Calculated properties

| crystal | space group | functional | other spins edge below the valence band top [eV] | other spins edge above the conduction band bottom [eV] |
|---|---|---|---|---|
| F8Na2SrU | I-4m2 | r²SCAN+U | 3.20 | 1.06 |